Relaxed structures from a DFT study of NO on P's site in free-standing monolayer phosphorene

They can include metastable forms and reference structures, such as a clean host or a free molecule. Learned potentials proposed many of the starting structures, and made any amorphous part.

A slab (NOP143, charge -1, net moment 1 μB), relaxed in rev-vdW-DF2:
145
Lattice="19.8523 0 0 0 27.2467 0 0 0 18" pbc="T T F"
P 0.008 26.66 7.32
P 1.629 2.753 7.57
P 1.641 25.251 7.6
P 18.213 25.263 7.602
P 3.243 26.812 7.636
P 16.606 26.822 7.613
P 4.905 2.644 7.736
P 14.929 2.651 7.718
P 18.222 2.719 7.655
P 13.245 4.116 7.749
P 16.547 4.175 7.719
P 19.843 4.241 7.735
P 4.969 7.208 7.709
P 8.266 7.19 7.728
P 11.582 7.183 7.734
P 14.891 7.2 7.721
P 18.194 7.213 7.702
P 0.015 8.681 7.743
P 3.3 8.684 7.74
P 6.626 8.7 7.721
P 9.927 8.673 7.731
P 13.23 8.683 7.73
P 16.537 8.705 7.722
P 1.654 11.731 7.709
P 4.962 11.735 7.709
P 8.275 11.741 7.71
P 11.58 11.741 7.711
P 14.888 11.739 7.71
P 18.2 11.732 7.708
P 0.002 13.225 7.709
P 3.306 13.226 7.709
P 6.616 13.229 7.708
P 9.928 13.236 7.708
P 13.235 13.234 7.708
P 16.547 13.227 7.708
P 1.655 16.28 7.684
P 4.964 16.282 7.69
P 8.272 16.285 7.695
P 11.581 16.286 7.696
P 14.889 16.282 7.691
P 18.198 16.28 7.685
P 0 17.773 7.674
P 3.309 17.774 7.681
P 6.617 17.777 7.689
P 9.926 17.779 7.693
P 13.236 17.778 7.689
P 16.544 17.775 7.68
P 1.66 20.825 7.657
P 4.962 20.834 7.689
P 8.273 20.837 7.694
P 11.581 20.836 7.694
P 14.892 20.835 7.687
P 18.192 20.822 7.657
P -0.002 22.308 7.655
P 3.306 22.326 7.675
P 6.616 22.328 7.688
P 9.927 22.33 7.691
P 13.237 22.328 7.684
P 16.548 22.326 7.667
P 4.953 25.365 7.67
P 8.266 25.396 7.705
P 11.587 25.397 7.705
P 14.904 25.369 7.661
P 6.593 26.876 7.712
P 9.926 26.887 7.734
P 13.26 26.875 7.706
P 8.253 2.624 7.772
P 11.588 2.627 7.762
P 6.591 4.107 7.766
P 9.919 4.11 7.759
P 3.309 4.191 7.782
P 1.66 7.175 7.754
N 0.003 1.032 9.601
P 1.438 1.803 9.61
P 16.725 0.345 9.727
P 3.139 0.291 9.765
P 6.542 0.36 9.847
P 13.311 0.366 9.84
P 4.819 1.812 9.838
P 15.028 1.824 9.819
P 18.423 1.9 9.772
P 4.954 6.442 9.829
P 14.896 6.418 9.847
P 18.192 6.45 9.831
P 6.621 9.475 9.845
P 9.926 9.473 9.848
P 13.234 9.475 9.849
P 1.655 10.964 9.843
P 4.964 10.966 9.838
P 8.275 10.969 9.836
P 11.579 10.966 9.837
P 14.888 10.968 9.838
P 18.199 10.965 9.84
P 0.001 14.019 9.832
P 3.307 14.019 9.831
P 6.616 14.019 9.829
P 9.927 14.022 9.829
P 13.236 14.021 9.829
P 16.547 14.019 9.83
P 1.654 15.513 9.817
P 4.962 15.511 9.819
P 8.27 15.512 9.821
P 11.582 15.515 9.823
P 14.892 15.512 9.82
P 18.2 15.513 9.818
P 0 18.565 9.799
P 3.305 18.561 9.805
P 6.616 18.559 9.813
P 9.927 18.562 9.816
P 13.238 18.561 9.812
P 16.548 18.561 9.804
P 1.653 20.056 9.794
P 4.961 20.052 9.813
P 8.27 20.054 9.817
P 11.583 20.054 9.816
P 14.893 20.055 9.812
P 18.199 20.056 9.794
P 3.29 23.104 9.802
P 6.604 23.113 9.808
P 9.928 23.113 9.813
P 13.252 23.116 9.803
P 16.562 23.108 9.794
P 19.847 23.071 9.792
P 1.618 24.584 9.777
P 4.942 24.602 9.795
P 8.265 24.601 9.821
P 11.59 24.602 9.82
P 14.913 24.607 9.789
P 18.23 24.592 9.779
P 9.926 0.366 9.874
P 8.232 1.848 9.889
P 11.618 1.851 9.881
P 3.32 4.918 9.932
P 6.59 4.931 9.873
P 9.92 4.914 9.869
P 13.249 4.915 9.863
P 16.558 4.936 9.856
P 19.827 4.935 9.909
P 1.652 6.413 9.897
P 8.262 6.404 9.852
P 11.583 6.399 9.857
P 0 9.47 9.869
P 3.312 9.471 9.864
P 16.542 9.475 9.851
O 1.734 2.827 10.68

A slab (NOP143, charge -2), relaxed in rev-vdW-DF2:
145
Lattice="19.8523 0 0 0 27.2467 0 0 0 18" pbc="T T F"
P 0.003 26.593 7.255
P 1.622 2.73 7.647
P 0 17.784 7.643
P -0.002 22.307 7.624
P 1.629 25.204 7.616
P 18.219 25.21 7.602
P 16.629 26.795 7.622
P 14.934 2.637 7.744
P 18.235 2.697 7.704
P 16.558 4.154 7.749
P 4.971 7.204 7.706
P 8.268 7.186 7.726
P 11.586 7.175 7.734
P 14.895 7.189 7.72
P 18.198 7.194 7.708
P 0.015 8.666 7.73
P 3.297 8.675 7.727
P 6.629 8.697 7.707
P 9.931 8.666 7.721
P 13.235 8.674 7.719
P 16.545 8.689 7.712
P 1.652 11.731 7.687
P 4.959 11.736 7.688
P 8.275 11.743 7.688
P 11.583 11.743 7.687
P 14.893 11.74 7.686
P 18.203 11.732 7.684
P 0.002 13.228 7.672
P 3.303 13.228 7.677
P 6.614 13.23 7.681
P 9.93 13.238 7.684
P 13.239 13.235 7.68
P 16.551 13.229 7.673
P 1.65 16.29 7.67
P 4.955 16.29 7.678
P 8.269 16.29 7.68
P 11.582 16.291 7.679
P 14.896 16.291 7.674
P 18.202 16.29 7.669
P 3.302 17.784 7.662
P 6.612 17.781 7.678
P 9.925 17.783 7.684
P 13.239 17.782 7.675
P 16.549 17.785 7.657
P 1.654 20.826 7.667
P 4.947 20.838 7.702
P 8.265 20.837 7.703
P 11.581 20.834 7.699
P 14.901 20.837 7.693
P 18.197 20.824 7.662
P 3.292 22.331 7.669
P 6.606 22.325 7.705
P 9.924 22.326 7.702
P 13.24 22.322 7.695
P 16.558 22.329 7.654
P 4.933 25.37 7.7
P 8.258 25.391 7.727
P 11.584 25.39 7.723
P 14.908 25.361 7.671
P 3.207 26.798 7.674
P 6.583 26.869 7.745
P 13.262 26.862 7.723
P 4.899 2.63 7.784
P 8.25 2.617 7.802
P 11.589 2.619 7.783
P 6.583 4.094 7.798
P 9.919 4.101 7.78
P 13.252 4.104 7.769
P 3.303 4.174 7.825
P 19.845 4.229 7.771
P 1.661 7.162 7.759
P 9.921 26.88 7.76
P 16.738 0.324 9.739
P 1.445 1.829 9.716
P 3.119 0.277 9.812
N 0.001 1.124 9.801
P 15.036 1.795 9.839
P 4.957 6.461 9.832
P 3.311 9.478 9.849
P 6.621 9.482 9.828
P 9.929 9.481 9.834
P 13.239 9.481 9.835
P 16.545 9.479 9.838
P 1.653 10.968 9.828
P 4.963 10.972 9.821
P 8.275 10.974 9.816
P 11.583 10.972 9.816
P 14.893 10.973 9.819
P 18.201 10.97 9.824
P -0.001 14.021 9.804
P 3.302 14.02 9.805
P 6.612 14.018 9.805
P 9.928 14.022 9.805
P 13.241 14.022 9.804
P 16.552 14.021 9.802
P 1.65 15.514 9.81
P 4.957 15.51 9.807
P 8.268 15.509 9.803
P 11.585 15.513 9.803
P 14.897 15.512 9.804
P 18.202 15.516 9.809
P 3.295 18.556 9.799
P 6.609 18.551 9.807
P 9.925 18.554 9.811
P 13.243 18.554 9.803
P 16.554 18.557 9.795
P 19.85 18.562 9.789
P 4.953 20.044 9.825
P 8.266 20.043 9.82
P 11.584 20.043 9.817
P 14.898 20.047 9.818
P 1.647 20.053 9.822
P 18.201 20.055 9.818
P 3.278 23.089 9.814
P 6.596 23.106 9.827
P 9.926 23.103 9.825
P 13.255 23.108 9.815
P 16.566 23.092 9.798
P 19.842 23.053 9.797
P 1.605 24.567 9.823
P 4.928 24.59 9.82
P 8.261 24.589 9.84
P 11.59 24.589 9.835
P 14.92 24.595 9.797
P 18.233 24.575 9.813
P 6.543 0.347 9.881
P 9.928 0.358 9.899
P 13.313 0.352 9.859
P 4.812 1.785 9.884
P 8.231 1.837 9.919
P 11.623 1.839 9.9
P 18.403 1.93 9.854
P 6.589 4.945 9.895
P 9.922 4.921 9.884
P 13.252 4.918 9.879
P 16.558 4.935 9.884
P 19.832 4.942 9.942
P 1.655 6.423 9.913
P 8.265 6.412 9.857
P 11.587 6.403 9.862
P 14.9 6.42 9.854
P 18.191 6.45 9.852
P 0 9.474 9.855
P 3.328 4.932 9.966
O 1.844 2.866 10.745
